Formula  Space group  Functional  Bi–neighbour distance averaged over the 3 closest atoms [Å]  As–neighbour distance averaged over the 3 closest atoms [Å]
MgBiAsO4  Cm  DFT-r2SCAN  2.139  1.922